DFT results

gaseous Ru(MeCp)2, name: bis(methylcyclopentadienyl)ruthenium
functional: binary-encounter-Bethe (BEB) theory on Hartree-Fock orbitals with an ωB97M-V threshold
remark: not checked against measurements; Hartree-Fock's electronic state may differ from DFT's
Maxwellian-averaged ionization rate coefficient at an electron temperature of 2 eV: 1.7e-15 m³/s
Maxwellian-averaged ionization rate coefficient at an electron temperature of 3 eV: 1e-14 m³/s
Maxwellian-averaged ionization rate coefficient at an electron temperature of 5 eV: 5.2e-14 m³/s
Maxwellian-averaged ionization rate coefficient at an electron temperature of 10 eV: 2.4e-13 m³/s

amorphous multicomponent oxide with In, Ga and Zn cations in a mole ratio of 5:1:6, Zn atom (bonded to 4 O; 3.59 Å from the defect) at an O vacancy holding one H (charge -1; as H on metal; the missing O was bonded to 2 In and 2 Zn; nearest metals Zn at 1.8 Å, In at 2.0 Å, Zn at 2.3 Å, In at 2.7 Å and In at 3.7 Å)
functional: r²SCAN
remark: such values missed their lab check; a learned potential made the glass; it may ionize in a larger cell; metals trap two of the electrons, and in HSE06 such forms are almost never as stable as charge +1
QCC C_Q for Zn-67: -12.0 MHz
asymmetry η$_Q$ of the quadrupole coupling tensor: 0.70

uncovered W(110) surface, reaction MoF6 → MoF5* + F* (dissociative adsorption), 1.13 nm² surface cell
functional: r²SCAN+rVV10
remark: this method missed its lab check on barriers; a higher saddle may lie on the way; no saddle was found
activation energy from the start of the reaction path: 0.00 eV

4H-carborundum, interstitial Sn ($\mathrm{Sn_{i}}$) diffusion, path: the lowest for long-range travel within one plane, charge 0
functional: r²SCAN
remark: depends on the cell's size; not checked against measurements
activation energy for migration: 2.79 eV
migration volume ΔV$_m$ = ∂E$_m$/∂P: 0.7 Å^3
rate of change of the diffusion barrier with equibiaxial tensile strain in the (001) plane: 353 meV/%
(∂E$_m$/∂ε)_min over orientations, uniaxial stress along [100], tension positive: 91 meV/%
max. dE_m/dε over orientations (uniaxial stress ∥ [100], tensile ε > 0): 173 meV/%

cubic cobalt disilicide (space group Fm-3m, cubic), vacancy-mediated migration of Au, occupying the Si lattice site, associated with a missing Si atom
functional: r²SCAN
remark: not checked against measurements; the host rearranges differently round the pair and the lone vacancy
impurity–vacancy binding energy (positive if attractive): 1.00 eV

first transition structure for scission of the Si-O bond of Si(OH)$_3$-OSi(OSiH$_3$)$_3$, a molecular model of SiO$_2$, by the F⁻ ion in water, 3 further explicit waters, etchant at 1 mol/L, associative path; at this point: Si-F forms
functional: ωB97M-V/SMD//B3LYP-D4
Wiberg bond index (WBI) for the Si-O bond to the departing group: 0.67
IAO atomic charge at the Si centre: 1.90 e
charge of the departing O atom in the intrinsic atomic orbital basis: -1.02 e
Wiberg index of the developing Si···F bond: 0.23

OH-covered bixbyite In$_2$O$_3$(111), bridging OH site density 3.4 per nm², reaction O-InMe2* + O → O-InMe(CH2)* + OH (hydrogen abstraction by a radical; following O-H* + InMe3 → O-InMe2* + CH4; the grafted In is bonded to one O and one OH of the surface), 1.78 nm² surface cell
functional: HSE06-D3(BJ)//r²SCAN+rVV10
remark: not checked against measurements
E(separated products) − E(separated reactants): -0.05 eV

isolated Cr⁰–Hg⁰ atom pair, lowest state found, classical two-body scattering using the repulsive portion of V(R), COM collision energy
functional: scalar-relativistic r²SCAN
remark: not checked against measurements
diffusion cross section at 100 eV: 4.67 Å²
diffusion cross section at 300 eV: 2.88 Å²
diffusion cross section at 1000 eV: 1.61 Å²
diffusion cross section at 3000 eV: 0.878 Å²

Al(CH$_3$CH(CH$_2$)CH$_3$)I2* on Al-terminated Al$_3$Ta(110)
functional: optB88-vdW//rev-vdW-DF2
remark: the same calculation in rev-vdW-DF2 missed its lab check
adsorption energy (negative values indicate binding): -2.35 eV
formation energy ΔE$_f$ with respect to solid aluminum and gaseous CH$_4$, HI and H$_2$: -1.97 eV

α-quartz germanium(IV) oxide (space group P3$_1$21, trigonal), H interstitial, in the lowest-energy configuration along its migration path
functional: PBEsol
remark: a rival form or path lies close; not checked against measurements
relaxation volume in charge state +1 with the Fermi level at the valence band maximum: -1.6 Å^3
relaxation volume ΔV$_{rel}$ of the +1 charge state, Fermi energy at the conduction band edge: 3.4 Å^3

bare Cu(111), reaction MoCl5 → MoCl4* + Cl*, 0.88 nm² cell, gas at 10 Pa
functional: transition-state theory on rev-vdW-DF2//r²SCAN+rVV10
remark: this method missed its lab check on sticking probabilities
Arrhenius activation energy of the reaction from the adsorbed state at 250 °C: 0.24 eV
common logarithm of the forward reaction rate coefficient (per second, from the adsorbed state) at 250 °C: 10.4
log10 of the rate constant of the reverse reaction in s⁻¹ at 250 °C: 8.7
log10 of the one-way (forward) rate per site in s⁻¹ at 250 °C, with no reverse reaction: 4.1

Si0.5Ge0.5(100), with OH on each dimer's Si and H on its Ge, on alternate sides of the row, after replacing 1.6 OH per nm² by Cl, reaction OH(surface) + HCl(g) → Cl(surface) + H2O(g), 1.23 nm² cell
functional: HSE06//r²SCAN+rVV10
remark: r2SCAN+rVV10 missed its lab check on metals; one random arrangement of the alloy
ΔE$_r$ averaged over coverage from 0 to this value: -0.24 eV
mean energy of reaction for raising the coverage from 0.8 per nm² to this value: -0.25 eV

amorphous Al2O3 with 7.2 OH per nm², reaction [C4H12NSi]* + Mo(PhEt)2 → [C4H12NSi]Mo(PhEt)* + PhEt (Mo(PhEt)2 = bis(ethylbenzene)molybdenum) at a full inhibitor layer of bis(dimethylamino)dimethylsilane (bound by SiMe2(NMe2)2 + H* → SiC4H12N* + C2H7N; 1.8 per nm²), 1.11 nm² cell
functional: r²SCAN+rVV10
remark: not checked against measurements; one patch of a glass that a learned potential made; the slab has a lower form
E(separated products) − E(separated reactants): 2.00 eV

clean TiN(100) surface, reaction AlMe3 → C3H8Al* + H* (by C-H scission, on the surface's metal atoms; AlMe3 = trimethylaluminium), 1.16 nm² supercell
functional: RPBE//r²SCAN+rVV10
remark: not checked against measurements
ΔE$_{rxn}$ (separated reactants → adsorbed products): 0.89 eV

gas-phase dissociative electron attachment e⁻ + Te(NMe2) → Te + NMe2⁻
functional: ωB97M-V//ωB97X-D3(BJ)
remark: not checked against measurements
0 K thermochemical threshold energy: 1.37 eV

K single atom on free-standing 1L h-BN with a four-atom vacancy cluster (one N plus three neighbours) terminated by 6 H, one per rim atom
functional: r²SCAN+rVV10
remark: not checked against measurements
through-plane migration barrier across the sheet from the landing site: 1.62 eV